* Zn₁₃Ga₂O₁₆ in R3̄m: r²SCAN energy of formation -1.60 eV per atom
* Ta₄Ir₂N in Fd3̄m: r²SCAN energy of formation -0.79 eV per atom
* copper divanadate(001) slab in C2: r2SCAN+U+rVV10 ionization potential 7.16 eV
* LiCu₂MgAlTe₄ in Pnma: r²SCAN net moment 0.00 μB per atom
* La₃Al₅O₁₂ in Ia3̄d: r²SCAN volume 11.9 Å³ per atom
* Zr7Se12S2 in P-3: r2SCAN+rVV10 density 5.18 g/cm³, energy above competing phases 53 meV/atom, cohesive energy 5.36 eV/atom
* ThPtGe in F4̄3m: r²SCAN density 11.43 g/cm³, energy above competing phases 122 meV/atom, cohesive energy 6.25 eV/atom
* NaNbTe2 in P63/mmc, (10-10) surface: r2SCAN+rVV10 ionization potential 4.42 eV
* Ni4RhGaAl4 in R3m, (11-20) surface: r²SCAN (remark: on (11−20), next to Rh) barrier to splitting adsorbed H2 in r2SCAN 0.05 eV, transition-state energy for splitting H2 in r2SCAN -0.06 eV
* TaPt4Zn3 in P4/mmm: r²SCAN calculated band gap 0.00 eV
* LiYMgSe₃ in C2/m: r2SCAN+rVV10 density 4.50 g/cm³, energy above competing phases 13 meV/atom, cohesive energy 4.44 eV/atom
* Cs₃Ir₄P₄ in I4/mmm: r2SCAN+rVV10 density 7.19 g/cm³, energy above competing phases 1 meV/atom, cohesive energy 4.95 eV/atom, states at Fermi level 0.34 per eV per atom